Task: estimate the RPBE result for a single Rh adatom at an A step (with a square microfacet), with Bi in every second site of its edge, of Rh(111) (remark: the same calculation in r2SCAN+rVV10 missed its lab check on barriers; the adatom is metastable, as it's lower once it enters or rearranges the surface; the added element's arrangement is assumed).
Answer: diffusion barrier for hops on the terrace above the step 0.119 eV, diffusion barrier for hopping along the lower step edge 0.567 eV, downhill hopping barrier across the step, from the upper edge 1.028 eV, EES (hopping), descent saddle relative to terrace saddle 1.022 eV, energy barrier for an adatom at the upper step edge to descend by exchange with a step-edge atom 0.219 eV and Ehrlich-Schwoebel (ES) barrier, exchange mechanism, as descent saddle minus terrace saddle 0.212 eV

Q: What does RPBE give for a single Au adatom at a close-packed step of Cu(100) (remark: the same calculation in r2SCAN+rVV10 missed its lab check on barriers)?
A: The diffusion barrier for hops on the terrace above the step is 0.465 eV, the diffusion barrier for hopping along the lower step edge is 0.248 eV, the downhill hopping barrier across the step, from the upper edge is 0.558 eV, the EES (hopping), descent saddle relative to terrace saddle is 0.126 eV, the energy barrier for an adatom at the upper step edge to descend by exchange with a step-edge atom is 0.686 eV and the Ehrlich-Schwoebel (ES) barrier, exchange mechanism, as descent saddle minus terrace saddle is 0.254 eV.

Task: estimate the PBEsol result for an isolated ruthenium adatom at a B step on Ru(0001) (remark: the same calculation in r2SCAN+rVV10 missed its lab check on barriers; functionals disagree on its spin).
Answer: diffusion barrier for hops on the terrace above the step 0.629 eV, diffusion barrier for hopping along the lower step edge 0.675 eV, downhill hopping barrier across the step, from the upper edge 0.654 eV, EES (hopping), descent saddle relative to terrace saddle 0.263 eV, energy barrier for an adatom at the upper step edge to descend by exchange with a step-edge atom 0.636 eV and Ehrlich-Schwoebel (ES) barrier, exchange mechanism, as descent saddle minus terrace saddle 0.246 eV

Task: estimate the r2SCAN+rVV10 result for an isolated Ir adatom at an Sb-alloyed A-type step edge on Ir(111) (Sb in alternate edge sites) (remark: this method missed its lab check on barriers; the adatom is metastable, as it's lower once it enters or rearranges the surface; it may sink or react before it hops; the added element's arrangement is assumed).
Answer: diffusion barrier for hops on the terrace above the step 0.293 eV, diffusion barrier for hopping along the lower step edge 0.863 eV, downhill hopping barrier across the step, from the upper edge 0.911 eV, EES (hopping), descent saddle relative to terrace saddle 0.596 eV, energy barrier for an adatom at the upper step edge to descend by exchange with a step-edge atom 0.192 eV and Ehrlich-Schwoebel (ES) barrier, exchange mechanism, as descent saddle minus terrace saddle -0.123 eV

Task: estimate the PBEsol result for a single Al adatom at a B-type step on Al(111) with Si in every other edge site (remark: the same calculation in r2SCAN+rVV10 missed its lab check on barriers; the added element's arrangement is assumed).
Answer: diffusion barrier for hops on the terrace above the step 0.104 eV, diffusion barrier for hopping along the lower step edge 0.386 eV, downhill hopping barrier across the step, from the upper edge 0.02 eV, EES (hopping), descent saddle relative to terrace saddle -0.188 eV, energy barrier for an adatom at the upper step edge to descend by exchange with a step-edge atom 0.049 eV and Ehrlich-Schwoebel (ES) barrier, exchange mechanism, as descent saddle minus terrace saddle -0.158 eV

Q: What does RPBE give for a single Mo adatom at a step running parallel to the close-packed rows of Mo(110) (remark: the same calculation in r2SCAN+rVV10 missed its lab check on barriers)?
A: The diffusion barrier for hops on the terrace above the step is 0.603 eV, the diffusion barrier for hopping along the lower step edge is 0.619 eV, the downhill hopping barrier across the step, from the upper edge is 1.455 eV, the EES (hopping), descent saddle relative to terrace saddle is 1.245 eV, the energy barrier for an adatom at the upper step edge to descend by exchange with a step-edge atom is 0.710 eV and the Ehrlich-Schwoebel (ES) barrier, exchange mechanism, as descent saddle minus terrace saddle is 0.500 eV.